Simulation summary

According to HSE06-D3(BJ)//r2SCAN+rVV10, the reaction O-H* + HfCl4 → O-HfCl3* + HCl at a full inhibitor layer of 1,2,4-triazole (bound by triazole + OH* → C2H2N3* + H2O; 4.2 per nm²), less one molecule per cell, on amorphous HfO2 with 6.7×10¹⁴ OH/cm² (1.19 nm² surface unit cell) (remark: not checked against measurements; an unconfirmed saddle; one patch of a glass that a learned potential made) has an apparent barrier (transition state vs. separated reactants) of -0.27 eV, a surface reaction barrier starting from the adsorbed state of 1.26 eV and a ΔETS = ETS(with inhibitor) − ETS(without inhibitor), best site on each surface of 1.49 eV.